compound & symmetry & theory & result \\
\hline
Sr$_3$Mg$_4$Pt$_4$ & Immm, #71 & DFT-r2SCAN & absorption of a small sphere in water (400 to 700 nm) 23 μm²/μm³; absorption of a small sphere in water (700 to 1350 nm) 5.9 μm²/μm³ \\
grumiplucite (Bi$_2$HgS$_4$) & C2/m, #12 & r2SCAN+rVV10 & electrons per atom (filled shells, Bi 6s) 2.0; band centre from the valence band top (filled shells, Bi 6s) -9.89 eV; electrons per atom (filled shells, Bi 6p) 2.2; electrons per atom (filled shells, Hg 5d) 9.9; band centre from the valence band top (filled shells, Hg 5d) -6.47 eV; electrons per atom (filled shells, S 3p) 4.7 \\